Simulation summary

We ran LDA on Nb₃ReSe₈ [#8] and found that its density of states within about 0.4 eV of the Fermi level is 0.447 states/eV per atom.
When a neutral missing O atom (site 1 of 4) in V$_3$NiO$_8$ [C2, #5] (24-atom simulation cell) is calculated with LDA, the density of states within about 0.4 eV of the Fermi level is 0.613 states/eV per atom, the net spin moment of the cell is 0.000 μB and the largest spin moment on one atom is 0.000 μB.
When neutral interstitial Ca in Sr$_2$Ca$_2$Zn$_3$ [R$\bar{3}$m, #166] (28-atom simulation cell) is calculated with vdW-DF-C09, the density of states within about 0.4 eV of the Fermi level is 0.739 states/eV per atom.
We ran LDA (VWN) on H incorporated on the N sublattice in epsilon-tricobalt nitride (1/6 substitution) and found that its density of states within about 0.4 eV of the Fermi level is 1.259 states/eV per atom, its spin polarisation near the Fermi level is -42.34 %, its net spin moment of the cell is 15.86 μB and its largest spin moment on one atom is 1.257 μB.
We ran r2SCAN on Fe$_6$B$_2$Si [Immm, #71] and found that its density of states within about 0.4 eV of the Fermi level is 0.640 states/eV per atom, its spin polarisation near the Fermi level is -38.35 % and its largest spin moment on one atom is 2.295 μB.
We ran r2SCAN on Ga incorporated on the Sn sublattice in ScCuSnSe$_2$Te [Cmcm, #63] (1/6 substitution) and found that its density of states within about 0.4 eV of the Fermi level is 0.168 states/eV per atom.
When TaNb2MoS8 [Pmm2] is calculated with WC, the density of states within about 0.4 eV of the Fermi level is 0.583 states/eV per atom.
When Zn incorporated on the Fe sublattice in TaFePt$_2$ [P4/mmm, #123] (1/8 substitution) is calculated with r2SCAN, the density of states within about 0.4 eV of the Fermi level is 0.652 states/eV per atom, the spin polarisation near the Fermi level is 9.11 %, the net spin moment of the cell is 8.938 μB and the largest spin moment on one atom is 2.180 μB.
When half-Heusler CaAuBi is calculated with HSE06, the density of states within about 0.4 eV of the Fermi level is 0.087 states/eV per atom.
We ran HSE06 on Au incorporated on the Pt sublattice in Pt$_2$Cu$_3$ [P4$_2$/m, #84] (1/12 substitution) and found that its density of states within about 0.4 eV of the Fermi level is 0.307 states/eV per atom.
We ran BEEF-vdW on Lu incorporated on the Sc sublattice in Sc$_2$ZnAl$_3$ [R$\bar{3}$m, #166] (1/8 substitution) and found that its density of states within about 0.4 eV of the Fermi level is 0.685 states/eV per atom.
When Nb incorporated on the W sublattice in WCrFe [Imma, #74] (1/12 substitution) is calculated with LDA, the density of states within about 0.4 eV of the Fermi level is 1.222 states/eV per atom.